Simulation summary

- orthorhombic K2VCl3F (space group Immm), spins ferromagnetic: GGA-PBEsol volume 22.5 Å^3/atom
- tetragonal Ru8Ge (space group I4/mmm): PET-OMat-S (machine-learned potential) volume 14.0 Å^3/atom
- orthorhombic SrCaTiO4 (space group Cmcm): EV93 one-third of the trace of the high-frequency dielectric tensor 4.850, static refractive index n(0) averaged over directions 2.202
- tetragonal Sr2CdO3 (space group I4/mmm): SevenNet-l3i5 (machine-learned potential) ΔEf -2.16 eV/atom
- monoclinic dicesium uranyl tetrachloride (Cs2UO2Cl4) (space group C2/m), +0.75% biaxial strain in the (001) plane: GGA-PBEsol softest optical mode frequency at q = 0 (negative if unstable) 32.05 1/cm, one-third of the trace of the high-frequency dielectric tensor 2.970, static refractive index n(0) averaged over directions 1.723; vs observed: unstrained Cs2UO2Cl4 (C2/m): refractive index = 1.608 (at 589 nm, least principal value)
- orthorhombic Hg3SnSe3Te (space group Amm2): DFT-LDA calculated electronic band gap 0.00 eV
- tetragonal TiWCo4Ag2 (space group P-4m2): MACE-MPA-0 (machine-learned potential) single-crystal elastic constant C44 77.53 GPa, Poisson's ratio (Hill) 0.340
- cubic K2SrPbI6 (space group Fm-3m): DD-r2SCANH calculated electronic band gap 4.98 eV